Relaxed structures from a DFT study of these cases:
- an O vacancy with added H near the interface of amorphous HfO2 on amorphous SiO2
- an O vacancy near the interface of amorphous HfO2 on amorphous SiO2

They can include metastable forms and reference structures, such as a clean host or a free molecule. Learned potentials proposed many of the starting structures, and made any amorphous part.

A periodic cell (HHf40O149Si35, charge +1), relaxed in r2SCAN:
225
Lattice="11 0 0 0 11 0 0 0 24.3671" pbc="T T T"
O 7.017 3.676 0.13
Si 7.974 2.356 0.228
Hf 8.041 7.341 0.169
Hf 3.312 10.76 0.217
O 1.217 3.247 0.582
O 0.796 8.716 0.588
Hf 4.338 7.606 0.89
O 6.998 1.238 0.954
O 9.304 2.78 1.102
Hf 10.606 4.597 1.159
O 1.637 0.261 1.277
O 6.253 8.015 1.254
O 9.03 8.691 1.432
Hf 10.817 10.393 1.404
O 8.732 5.79 1.476
Hf 7.25 10.063 1.494
O 3.975 0.885 1.878
O 3.432 9.267 1.879
O 8.999 0.128 2.003
Hf 2.217 2.085 2.095
O 0.654 5.856 2.301
O 4.161 3.37 2.518
O 3.453 6.696 2.458
Hf 5.651 1.946 2.691
O 0.161 1.354 2.94
O 5.825 10.78 2.934
O 7.377 2.995 2.991
O 0.208 9.123 3.023
Hf 9.244 1.862 3.13
O 9.823 4.105 3.247
Hf 7.918 4.951 3.193
Hf 1.641 7.621 3.207
O 7.552 9.149 3.341
O 1.504 3.435 3.431
Hf 9.339 8.286 3.445
Hf 3.721 10.445 3.501
O 5.996 5.488 3.628
Hf 4.025 5.083 3.651
O 2.549 0.999 3.957
Hf 0.396 4.967 4.344
O 8.35 6.653 4.307
O 8.193 0.585 4.404
O 10.935 7.092 4.434
O 2.779 8.732 4.466
O 5.374 1.673 4.632
O 2.204 5.968 4.578
Hf 6.667 10.123 4.861
Hf 1.136 1.956 5.05
O 10.018 2.313 5.197
O 4.672 10.189 5.235
O 3.901 3.881 5.304
O 6.152 8.182 5.45
O 9.312 9.088 5.364
O 7.666 4.415 5.462
O 4.491 6.297 5.546
Hf 6.566 6.222 5.668
O 0.311 0.158 5.822
O 1.303 3.872 5.837
Hf 9.229 0.296 6.113
O 10.194 5.282 6.064
Hf 4.141 8.372 6.112
Hf 9.902 7.302 6.245
Hf 4.452 2.194 6.322
Hf 9.104 3.595 6.576
Hf 2.788 5.173 6.553
O 2.439 1.644 6.671
O 7.328 10.602 6.721
O 8.084 6.802 7.029
O 8.374 1.819 7.141
O 0.494 8.101 7.162
O 2.764 9.724 7.421
Hf 0.814 10.13 7.435
O 4.928 0.551 7.518
O 3.238 7.029 7.476
O 5.93 2.887 7.555
O 3.451 3.728 7.914
O 5.115 8.786 7.89
O 9.802 10.423 7.92
O 0.019 3.064 8.005
O 1.268 5.579 7.968
O 5.867 5.789 8.01
Hf 6.796 0.956 8.197
Hf 1.87 2.299 8.578
O 8.759 4.176 8.564
Hf 1.736 7.448 8.784
O 0.904 0.539 8.934
Hf 7.83 6.077 8.9
Hf 4.061 10.349 8.941
Hf 5.137 4.025 9.155
Hf 10.921 4.659 9.206
O 9.822 6.513 9.206
Hf 4.944 7.378 9.284
O 3.438 1.318 9.484
O 8.508 1.219 9.633
O 0.5 8.984 9.59
O 6.162 10.479 9.613
O 6.997 7.644 9.748
O 3.249 8.487 9.694
O 3.82 5.788 9.88
Hf 10.114 10.96 9.893
O 6.089 2.26 9.993
O 1.499 3.673 10.126
O 6.841 4.737 10.184
Hf 7.989 3.058 10.348
O 1.105 6.304 10.477
O 9.12 9.304 10.65
Hf 10.45 7.703 10.845
O 4.089 3.628 10.945
O 9.85 3.836 10.918
Hf 7.097 9.341 10.977
O 3.955 10.58 11.224
Hf 2.642 5.004 11.302
O 5.184 8.297 11.257
Hf 4.29 1.669 11.37
O 10.649 1.086 11.486
O 9.038 6.631 11.887
Si 4.219 9.278 12.14
O 7.52 10.887 12.127
O 2.582 1.853 12.373
O 8.188 2.413 12.375
Hf 10.294 2.704 12.447
O 0.363 7.957 12.554
O 5.671 1.672 12.801
Si 7.187 1.193 12.978
O 3.382 5.824 12.988
O 7.289 8.162 12.966
O 2.975 8.678 12.977
O 0.813 3.967 13.141
Si 8.44 7.032 13.306
O 5.274 9.741 13.33
Si 1.937 1.401 13.753
H 0.462 1.653 13.899
O 1.952 10.825 13.97
O 7.796 5.784 14.12
Si 0.074 7.616 14.088
Si 6.17 8.642 14.106
Si 4.271 6.02 14.318
O 5.335 7.284 14.332
O 9.474 7.791 14.311
Si 2.347 9.322 14.341
O 9.62 3.938 14.354
O 7.611 0.926 14.522
Si 0.221 4.526 14.553
O 5.045 4.604 14.565
O 0.386 6.101 14.554
O 2.661 2.191 14.941
O 1.04 8.582 14.933
Si 8.358 4.693 15.177
O 7.05 9.383 15.248
O 3.445 9.313 15.525
O 7.161 3.767 15.745
O 3.441 6.291 15.704
Si 7.68 10.841 15.717
Si 5.535 3.891 15.94
O 0.652 3.913 15.959
O 4.878 2.434 16.232
O 9.205 10.875 16.293
Si 3.333 1.984 16.399
O 9.142 5.375 16.402
O 3.042 0.487 16.885
O 0.259 1.444 16.874
O 6.785 0.293 16.974
Si 3.356 9.923 17.024
Si 0.874 2.927 17.227
O 5.021 4.812 17.183
Si 4.172 6.209 17.162
O 2.478 2.896 17.435
O 5.291 7.356 17.393
Si 9.983 0.639 17.507
O 4.751 9.85 17.75
O 2.353 9.049 17.933
Si 8.916 5.697 17.979
O 7.589 6.54 18.123
Si 6.174 10.391 18.157
O 9.114 1.792 18.28
O 3.073 6.472 18.318
O 10.17 6.534 18.522
Si 6.432 7.537 18.534
O 7.031 9.047 18.466
O 0.143 3.43 18.578
O 10.381 10.569 18.649
O 8.687 4.324 18.787
Si 2.582 7.865 19.031
Si 9.646 3.082 19.127
O 6.008 0.29 19.462
O 1.196 7.592 19.744
Si 10.659 7.209 19.905
O 5.907 7.148 20.018
O 3.633 8.357 20.176
Si 9.879 10.181 20.151
O 9.847 8.571 20.254
O 8.403 10.752 20.453
Si 7.001 0.504 20.699
O 9.633 2.855 20.734
O 7.171 2.091 20.845
O 10.479 6.138 21.112
Si 4.723 7.537 21.064
O 10.884 10.871 21.214
Si 8.318 2.845 21.69
O 3.956 6.24 21.658
O 6.289 10.93 22.017
O 7.79 4.32 22.066
O 5.402 8.455 22.238
O 0.963 1.866 22.615
O 1.015 7.507 22.634
Si 0.406 0.327 22.668
O 5.185 4.203 22.708
Si 10.662 6.555 22.674
O 2.577 4.106 22.773
Si 3.861 5.135 22.862
Si 6.127 9.691 23.01
O 1.711 10.282 22.977
O 8.508 2.022 23.086
Si 6.662 4.619 23.206
O 9.406 7.409 23.155
Si 1.97 2.79 23.513
O 6.737 6.152 23.623
Si 1.577 8.675 23.566
O 10.793 5.31 23.71
O 3.178 8.619 23.846
O 7.503 9.316 23.785
O 10.426 0.026 23.887
O 3.108 1.773 24.069
O 3.896 5.943 24.253
O 5.261 10.218 24.299

A periodic cell (HHf40O149Si35, net moment 1 μB), relaxed in r2SCAN:
225
Lattice="11 0 0 0 11 0 0 0 24.3671" pbc="T T T"
O 7.007 3.694 0.11
Si 7.968 2.376 0.218
Hf 8.043 7.353 0.18
Hf 3.32 10.783 0.205
O 1.224 3.258 0.574
O 0.797 8.747 0.594
O 6.991 1.258 0.939
Hf 4.336 7.626 0.892
O 9.296 2.8 1.09
Hf 10.601 4.608 1.161
O 1.65 0.281 1.252
O 6.253 8.024 1.25
O 9.03 8.708 1.431
Hf 10.821 10.433 1.42
O 8.732 5.807 1.484
Hf 7.251 10.081 1.495
O 3.98 0.907 1.865
O 3.443 9.29 1.872
O 8.986 0.149 1.993
Hf 2.217 2.098 2.092
O 0.66 5.862 2.292
O 4.155 3.392 2.516
O 3.455 6.717 2.457
Hf 5.647 1.966 2.688
O 0.148 1.339 2.884
O 5.83 10.799 2.929
O 7.377 3.01 2.983
O 0.208 9.145 3.022
Hf 9.242 1.878 3.129
O 9.826 4.114 3.239
Hf 7.919 4.966 3.22
Hf 1.64 7.636 3.211
O 7.551 9.16 3.336
O 1.486 3.429 3.427
Hf 9.341 8.298 3.443
Hf 3.73 10.46 3.498
O 6 5.509 3.631
Hf 4.032 5.106 3.662
O 2.538 1.002 3.935
Hf 0.402 4.979 4.341
O 8.36 6.673 4.317
O 8.196 0.597 4.394
O 10.94 7.105 4.421
O 2.78 8.751 4.457
O 5.362 1.689 4.621
O 2.208 5.981 4.571
Hf 6.674 10.131 4.867
Hf 1.148 1.966 5.056
O 10.034 2.315 5.176
O 4.682 10.197 5.227
O 3.898 3.893 5.295
O 7.681 4.432 5.445
O 9.317 9.098 5.353
O 6.16 8.189 5.452
O 4.495 6.307 5.554
Hf 6.569 6.235 5.697
O 0.326 0.158 5.785
O 1.306 3.887 5.83
O 10.201 5.296 6.044
Hf 9.241 0.302 6.104
Hf 4.143 8.385 6.123
Hf 9.901 7.308 6.245
Hf 4.462 2.215 6.329
Hf 9.121 3.606 6.58
Hf 2.786 5.179 6.571
O 2.451 1.661 6.651
O 7.336 10.62 6.715
O 8.09 6.816 7.04
O 8.391 1.827 7.127
O 0.513 8.081 7.149
O 2.796 9.745 7.375
Hf 0.838 10.113 7.384
O 4.943 0.57 7.51
O 5.952 2.909 7.536
O 3.229 7.039 7.472
O 3.469 3.727 7.904
O 5.123 8.784 7.89
O 9.824 10.394 7.868
O 0.015 3.059 7.988
O 1.277 5.563 7.979
O 5.875 5.798 8.009
Hf 6.809 0.994 8.208
O 8.763 4.202 8.517
Hf 1.869 2.298 8.575
Hf 1.731 7.423 8.801
O 0.928 0.518 8.86
Hf 7.834 6.076 8.92
Hf 4.069 10.365 8.931
Hf 5.164 4.029 9.161
Hf 10.89 4.637 9.231
O 9.829 6.518 9.2
Hf 4.933 7.384 9.3
O 3.439 1.325 9.472
O 8.52 1.208 9.625
O 0.497 8.967 9.579
O 6.158 10.492 9.604
O 3.241 8.509 9.674
O 6.982 7.641 9.761
O 3.798 5.804 9.888
Hf 10.134 10.932 9.854
O 6.085 2.259 9.967
O 1.503 3.657 10.117
O 6.863 4.726 10.184
Hf 8.04 3.042 10.422
O 1.096 6.288 10.49
O 9.113 9.299 10.627
Hf 10.441 7.699 10.845
O 4.107 3.647 10.936
O 9.838 3.861 10.887
Hf 7.1 9.358 10.97
O 3.949 10.602 11.221
Hf 2.622 4.981 11.325
O 5.173 8.324 11.262
O 10.775 1.007 11.375
Hf 4.316 1.685 11.359
O 9.005 6.661 11.88
Si 4.211 9.307 12.145
O 7.51 10.877 12.146
O 2.603 1.928 12.353
O 8.216 2.39 12.367
Hf 10.478 2.596 12.429
O 0.362 7.952 12.545
O 5.696 1.69 12.779
Si 7.217 1.208 12.981
O 3.386 5.849 12.979
O 7.28 8.209 12.968
O 2.962 8.7 12.973
O 0.878 4.029 13.151
Si 8.418 7.065 13.303
O 5.25 9.773 13.346
Si 1.916 1.466 13.718
O 2.017 10.886 13.933
H 0.403 1.623 13.953
O 7.726 5.86 14.135
Si 0.079 7.644 14.086
Si 6.158 8.676 14.108
O 9.617 4.11 14.316
Si 4.265 6.051 14.31
O 5.317 7.321 14.328
O 9.475 7.797 14.303
Si 2.337 9.376 14.323
O 7.552 0.939 14.544
Si 0.219 4.582 14.534
O 5.041 4.638 14.561
O 0.45 6.158 14.592
O 2.646 2.238 14.924
O 1.005 8.674 14.905
Si 8.354 4.77 15.159
O 7.032 9.397 15.269
O 3.418 9.332 15.527
O 7.17 3.819 15.737
O 3.442 6.321 15.705
Si 7.661 10.86 15.727
Si 5.545 3.926 15.929
O 0.61 3.94 15.954
O 4.878 2.471 16.215
O 9.187 10.882 16.304
Si 3.328 2.025 16.37
O 9.102 5.465 16.405
O 3.057 0.526 16.868
O 0.262 1.454 16.878
O 6.777 0.312 16.995
Si 3.343 9.959 17.015
Si 0.864 2.95 17.204
O 5.021 4.838 17.181
Si 4.18 6.239 17.156
O 2.47 2.929 17.413
O 5.316 7.371 17.387
Si 9.979 0.655 17.498
O 4.737 9.86 17.747
O 2.336 9.101 17.941
Si 8.916 5.728 17.987
O 7.604 6.572 18.213
Si 6.153 10.411 18.166
O 9.112 1.806 18.278
O 3.086 6.526 18.315
O 10.186 6.548 18.527
O 7.014 9.073 18.494
O 0.148 3.441 18.573
Si 6.425 7.561 18.555
O 10.377 10.587 18.648
O 8.695 4.34 18.771
Si 2.577 7.911 19.029
Si 9.651 3.098 19.114
O 5.978 0.304 19.477
O 1.197 7.622 19.748
Si 10.661 7.231 19.908
O 5.872 7.17 20.027
Si 9.87 10.201 20.146
O 3.616 8.405 20.186
O 9.843 8.59 20.255
O 8.391 10.769 20.444
Si 6.991 0.522 20.697
O 9.63 2.874 20.724
O 7.165 2.109 20.837
O 10.483 6.161 21.116
Si 4.697 7.572 21.072
O 10.867 10.892 21.218
Si 8.315 2.864 21.678
O 3.924 6.278 21.663
O 7.785 4.34 22.049
O 6.293 10.952 22.026
O 5.392 8.482 22.242
O 0.961 1.883 22.608
O 1.014 7.524 22.645
Si 0.4 0.345 22.669
O 5.18 4.24 22.685
Si 10.661 6.572 22.68
O 2.573 4.126 22.766
Si 3.852 5.162 22.858
Si 6.132 9.709 23.014
O 1.705 10.298 22.966
O 8.505 2.044 23.075
Si 6.659 4.643 23.191
O 9.404 7.425 23.16
Si 1.973 2.805 23.504
O 6.74 6.173 23.611
Si 1.574 8.698 23.572
O 10.789 5.322 23.709
O 3.176 8.64 23.843
O 7.507 9.328 23.781
O 10.427 0.051 23.893
O 3.122 1.787 24.033
O 3.894 5.96 24.253
O 5.271 10.233 24.305

A periodic cell (HHf40O149Si35, charge -1), relaxed in r2SCAN:
225
Lattice="11 0 0 0 11 0 0 0 24.3671" pbc="T T T"
O 5.22 10.152 0.018
O 6.929 3.676 0.1
Hf 3.265 10.807 0.136
Si 7.91 2.37 0.191
Hf 8.019 7.319 0.186
O 1.193 3.212 0.535
O 0.664 8.77 0.468
O 6.944 1.247 0.923
Hf 4.311 7.686 0.851
O 9.256 2.797 1.026
O 1.605 0.284 1.141
Hf 10.597 4.612 1.151
O 6.242 8.001 1.257
Hf 10.774 10.433 1.341
O 9.008 8.703 1.407
O 8.741 5.797 1.467
Hf 7.236 10.06 1.497
O 3.943 0.915 1.798
O 3.325 9.265 1.883
O 8.96 0.158 1.954
Hf 2.163 2.068 2.058
O 0.697 5.858 2.25
O 3.514 6.747 2.44
O 4.201 3.426 2.477
Hf 5.644 1.982 2.618
O 0.148 1.348 2.787
O 0.246 9.159 2.939
O 5.797 10.772 2.886
O 7.383 3.02 2.954
Hf 9.249 1.891 3.09
O 9.864 4.111 3.2
Hf 1.714 7.679 3.191
Hf 7.95 4.974 3.251
O 7.582 9.191 3.343
O 1.498 3.413 3.388
Hf 9.384 8.322 3.423
Hf 3.737 10.459 3.479
Hf 4.11 5.138 3.635
O 6.059 5.56 3.623
O 2.52 0.979 3.872
Hf 0.472 5.002 4.3
O 8.437 6.705 4.298
O 8.23 0.622 4.367
O 0.019 7.136 4.375
O 2.281 5.99 4.535
O 2.798 8.776 4.48
O 5.407 1.661 4.551
Hf 6.676 10.182 4.85
Hf 1.185 1.991 5.026
O 10.088 2.327 5.118
O 3.981 3.906 5.246
O 4.682 10.244 5.233
O 9.413 9.124 5.313
O 7.756 4.476 5.409
O 6.202 8.234 5.452
O 4.562 6.331 5.56
O 0.376 0.177 5.734
Hf 6.647 6.284 5.749
O 1.404 3.902 5.784
O 10.284 5.316 5.985
Hf 9.286 0.301 6.077
Hf 9.995 7.336 6.208
Hf 4.197 8.425 6.157
Hf 4.561 2.231 6.274
Hf 9.197 3.625 6.549
Hf 2.893 5.194 6.549
O 2.532 1.64 6.563
O 7.37 10.664 6.666
O 8.212 6.899 7.031
O 8.526 1.834 7.144
O 0.599 8.1 7.133
Hf 0.909 10.139 7.325
O 6.081 2.945 7.371
O 2.856 9.768 7.441
O 3.316 7.052 7.485
O 4.951 0.682 7.612
O 9.884 10.341 7.816
O 0.106 3.076 7.887
O 3.585 3.703 7.852
O 1.375 5.574 7.929
O 6.071 5.836 7.921
O 5.183 8.846 7.877
Hf 6.908 1.055 8.226
Hf 1.955 2.308 8.429
O 8.944 4.325 8.418
O 0.952 0.556 8.772
Hf 1.803 7.46 8.792
Hf 7.951 6.121 8.932
Hf 4.148 10.452 9.025
Hf 5.392 4.018 9.099
Hf 10.964 4.663 9.14
O 9.96 6.566 9.192
Hf 5.044 7.461 9.302
O 8.594 1.129 9.643
O 3.327 1.357 9.623
O 0.557 8.974 9.618
O 6.23 10.502 9.56
O 3.318 8.509 9.701
O 6.37 2.325 9.78
O 4.131 5.766 9.802
O 7.062 7.686 9.771
Hf 10.205 10.888 9.818
O 1.54 3.585 10.057
O 7.086 4.716 10.154
O 1.253 6.248 10.424
Hf 8.168 2.95 10.601
O 9.2 9.316 10.74
O 4.339 3.591 10.793
O 10.074 3.771 10.851
Hf 10.508 7.676 10.858
Hf 7.167 9.435 10.974
O 4.024 10.68 11.245
O 10.703 1.028 11.307
Hf 2.924 5.043 11.287
O 5.239 8.421 11.286
Hf 3.761 1.82 11.648
Hf 0.588 2.683 11.841
O 8.989 6.634 11.799
Si 4.248 9.389 12.178
O 7.283 10.962 12.179
O 7.761 2.507 12.438
O 2.493 3.409 12.357
O 1.992 1.029 12.502
O 0.467 7.647 12.549
O 5.299 1.653 12.85
O 3.454 6.098 12.914
Si 6.865 1.274 13.019
O 7.342 8.238 12.956
O 2.939 8.838 12.959
Si 8.402 6.995 13.24
O 5.236 9.777 13.439
O 0.147 3.201 13.647
Si 1.544 0.526 13.995
O 7.609 5.828 14.038
Si 0.117 7.279 14.065
Si 6.207 8.679 14.093
H 0.097 0.728 14.176
Si 4.232 6.176 14.319
O 9.529 7.589 14.253
Si 2.194 9.325 14.344
O 0.318 5.717 14.449
O 5.389 7.331 14.36
O 7.23 0.971 14.588
O 4.809 4.675 14.552
Si 10.802 4.219 14.814
O 1.077 8.271 14.909
O 2.414 1.455 15.03
O 9.212 4.043 14.979
O 7.066 9.366 15.271
Si 7.985 4.974 15.371
O 3.276 9.408 15.566
O 3.474 6.525 15.742
Si 7.51 10.88 15.725
Si 5.215 3.911 15.922
O 4.695 2.39 15.966
O 6.823 4.021 15.954
O 9.053 10.95 16.238
O 0.412 3.852 16.258
Si 3.263 1.763 16.358
O 8.483 5.994 16.534
O 0.23 1.251 16.97
O 6.625 0.158 17.052
Si 3.364 9.853 17.102
O 3.422 0.438 17.241
O 4.511 4.641 17.195
Si 4.155 6.223 17.199
Si 0.827 2.74 17.337
O 2.428 2.736 17.342
O 5.614 6.903 17.443
Si 9.865 0.543 17.506
O 4.764 9.36 17.704
Si 8.838 5.774 18.089
O 2.244 9.183 18.05
Si 6.096 10.127 18.163
O 9.047 1.685 18.334
O 3.167 6.709 18.375
O 8.881 4.217 18.451
O 10.197 6.539 18.485
O 7.078 8.869 18.476
O 10.156 10.389 18.601
Si 6.474 7.374 18.733
O 0.231 3.108 18.8
O 7.691 6.388 19.009
Si 9.644 2.983 19.114
Si 2.518 7.999 19.126
O 5.831 10.985 19.496
O 1.143 7.578 19.771
Si 10.613 7.179 19.909
O 5.655 7.258 20.105
Si 9.735 10.11 20.146
O 9.786 8.511 20.329
O 3.447 8.523 20.365
O 8.25 10.634 20.495
Si 6.834 0.374 20.686
O 9.429 2.885 20.711
O 6.999 1.972 20.761
O 10.437 6.086 21.097
O 10.742 10.913 21.134
Si 4.526 7.618 21.175
Si 8.099 2.793 21.621
O 3.76 6.291 21.682
O 7.552 4.264 21.974
O 6.136 10.895 22.056
O 5.293 8.411 22.384
O 0.874 1.89 22.534
Si 0.308 0.351 22.585
O 0.966 7.501 22.588
O 5.036 4.258 22.743
Si 10.621 6.538 22.654
O 2.454 4.145 22.751
O 1.611 10.301 22.849
Si 3.715 5.188 22.885
O 8.345 2.005 23.025
O 9.352 7.374 23.136
Si 6.067 9.664 23.072
Si 6.538 4.627 23.196
Si 1.901 2.781 23.441
Si 1.49 8.72 23.485
O 6.694 6.149 23.618
O 10.774 5.302 23.69
O 10.348 0.079 23.824
O 3.084 8.695 23.815
O 7.476 9.316 23.775
O 3.086 1.756 23.877
O 3.775 6.015 24.259

A periodic cell (HHf40O149Si35, charge -1), relaxed in r2SCAN:
225
Lattice="11 0 0 0 11 0 0 0 24.3671" pbc="T T T"
O 6.947 3.678 0.021
O 5.25 10.224 -0.002
Si 7.925 2.374 0.139
Hf 8.019 7.332 0.169
Hf 3.285 10.807 0.156
O 1.191 3.225 0.545
O 0.711 8.773 0.536
O 6.965 1.262 0.895
Hf 4.31 7.665 0.857
O 9.253 2.804 1.008
Hf 10.581 4.602 1.146
O 1.629 0.287 1.178
O 6.236 8.005 1.226
O 9.003 8.709 1.407
Hf 10.789 10.457 1.391
O 8.721 5.807 1.471
Hf 7.235 10.08 1.484
O 3.959 0.922 1.816
O 3.381 9.286 1.866
O 8.952 0.157 1.973
Hf 2.184 2.085 2.063
O 0.677 5.851 2.251
O 3.484 6.742 2.438
O 4.17 3.412 2.49
Hf 5.642 1.98 2.65
O 0.127 1.339 2.786
O 7.373 3.026 2.949
O 5.815 10.804 2.9
O 0.217 9.165 2.979
Hf 9.23 1.891 3.092
O 9.841 4.106 3.198
Hf 7.932 4.98 3.242
Hf 1.67 7.663 3.187
O 7.552 9.176 3.328
O 1.478 3.408 3.396
Hf 9.353 8.318 3.419
Hf 3.734 10.465 3.474
Hf 4.079 5.131 3.64
O 6.034 5.542 3.613
O 2.508 0.981 3.877
Hf 0.443 4.99 4.3
O 8.412 6.694 4.316
O 8.206 0.622 4.375
O 10.98 7.122 4.37
O 2.783 8.767 4.45
O 2.248 5.986 4.533
O 5.38 1.69 4.587
Hf 6.68 10.155 4.863
Hf 1.177 1.982 5.038
O 10.064 2.32 5.129
O 4.688 10.209 5.207
O 3.961 3.903 5.264
O 9.357 9.12 5.319
O 7.717 4.453 5.423
O 6.195 8.203 5.447
O 4.537 6.316 5.539
O 0.351 0.173 5.735
O 1.369 3.898 5.783
Hf 6.613 6.252 5.755
O 10.248 5.304 5.985
Hf 9.259 0.316 6.089
Hf 4.174 8.392 6.113
Hf 9.937 7.318 6.198
Hf 4.538 2.241 6.325
Hf 2.851 5.176 6.55
O 2.522 1.651 6.576
Hf 9.174 3.614 6.558
O 7.36 10.658 6.693
O 8.167 6.862 7.044
O 8.459 1.84 7.145
O 0.541 8.089 7.112
Hf 0.87 10.119 7.318
O 3.262 7.042 7.433
O 2.826 9.736 7.38
O 4.984 0.602 7.52
O 6.024 2.925 7.538
O 5.162 8.8 7.849
O 9.864 10.386 7.833
O 0.077 3.057 7.885
O 3.536 3.708 7.877
O 1.332 5.556 7.924
O 6.013 5.811 7.943
Hf 6.861 1.041 8.246
O 8.903 4.284 8.443
Hf 1.927 2.272 8.487
Hf 1.769 7.451 8.748
O 0.974 0.512 8.776
Hf 7.911 6.074 8.93
Hf 4.134 10.375 8.93
Hf 10.946 4.63 9.149
Hf 5.233 4.02 9.221
O 9.924 6.538 9.185
Hf 5.022 7.414 9.293
O 3.445 1.321 9.474
O 0.529 8.97 9.59
O 6.231 10.464 9.553
O 8.55 1.178 9.666
O 3.295 8.483 9.657
O 4.059 5.761 9.795
O 7.048 7.65 9.768
Hf 10.201 10.905 9.841
O 6.126 2.244 9.994
O 1.494 3.519 10.091
O 6.987 4.672 10.156
O 1.221 6.286 10.381
Hf 8.116 2.962 10.597
O 9.187 9.308 10.721
Hf 10.496 7.658 10.835
O 9.976 3.797 10.857
O 4.099 3.666 11.01
Hf 7.155 9.386 10.971
O 4.066 10.6 11.175
O 10.86 1.042 11.251
O 5.21 8.344 11.273
Hf 4.187 1.695 11.426
Hf 2.786 5.222 11.454
O 8.976 6.607 11.761
Hf 0.518 2.811 11.914
Si 4.238 9.331 12.159
O 7.386 10.892 12.205
O 2.433 1.608 12.354
O 7.926 2.46 12.454
O 0.483 7.539 12.521
O 1.651 4.272 12.668
O 5.486 1.598 12.892
O 7.308 8.165 12.922
O 2.88 8.906 12.916
O 3.606 6.259 12.962
Si 7.043 1.223 13.051
Si 8.416 6.971 13.209
H 10.435 3.641 13.38
O 5.24 9.703 13.414
Si 1.559 1.315 13.793
O 1.281 10.695 13.932
O 7.752 5.743 14.033
Si 0.087 7.283 14.047
Si 6.251 8.664 14.103
O 9.513 7.678 14.177
Si 2.087 9.354 14.275
Si 4.297 6.225 14.406
O 0.174 5.749 14.55
O 5.515 7.311 14.524
O 7.44 0.967 14.61
O 4.792 4.691 14.629
Si 10.75 4.209 14.717
O 1.076 8.238 14.88
O 2.671 1.613 14.967
O 7.15 9.376 15.226
O 9.25 3.973 15.272
Si 8.042 5.009 15.456
O 3.16 9.579 15.467
Si 7.651 10.847 15.73
O 3.504 6.601 15.803
O 0.664 3.601 15.876
Si 5.245 3.969 16.011
O 4.852 2.42 16.111
O 6.837 4.145 16.056
O 9.19 10.845 16.245
Si 3.379 1.825 16.379
O 8.511 6.111 16.554
O 6.76 0.15 17.045
O 0.347 1.192 16.959
Si 3.372 9.909 17.017
O 3.457 0.48 17.241
Si 0.904 2.715 17.204
O 4.485 4.679 17.259
Si 4.151 6.26 17.266
O 2.495 2.762 17.366
Si 9.971 0.509 17.493
O 5.617 6.906 17.534
O 4.817 9.396 17.5
O 2.309 9.213 18.012
Si 8.858 5.827 18.105
Si 6.108 10.139 18.106
O 9.113 1.692 18.219
O 8.819 4.252 18.402
O 3.146 6.731 18.431
O 10.249 6.531 18.51
O 7.054 8.883 18.513
O 0.201 3.249 18.565
O 10.246 10.412 18.646
Si 6.491 7.386 18.801
Si 9.647 3.018 18.988
O 7.746 6.445 19.063
Si 2.533 8.064 19.131
O 5.809 0.003 19.435
O 1.14 7.715 19.787
Si 10.635 7.217 19.924
O 5.682 7.242 20.175
Si 9.745 10.12 20.161
O 9.754 8.517 20.333
O 3.492 8.572 20.354
O 8.252 10.663 20.43
Si 6.827 0.384 20.625
O 9.459 2.88 20.595
O 7.018 1.978 20.715
O 10.49 6.115 21.106
Si 4.524 7.643 21.2
O 10.723 10.9 21.193
Si 8.147 2.793 21.548
O 3.719 6.335 21.701
O 7.598 4.266 21.9
O 6.148 10.889 22
O 5.285 8.431 22.414
Si 0.311 0.353 22.627
O 0.883 1.889 22.556
O 0.984 7.512 22.631
O 5.068 4.293 22.654
Si 10.64 6.553 22.668
O 2.476 4.142 22.756
Si 3.735 5.192 22.868
O 1.616 10.305 22.893
O 8.396 2.023 22.97
Si 6.576 4.636 23.116
O 9.378 7.401 23.142
Si 6.079 9.695 23.058
Si 1.909 2.789 23.458
Si 1.505 8.726 23.532
O 6.744 6.154 23.553
O 10.767 5.304 23.692
O 3.105 8.692 23.828
O 7.485 9.336 23.764
O 10.36 0.087 23.873
O 3.089 1.772 23.919
O 3.824 5.983 24.264
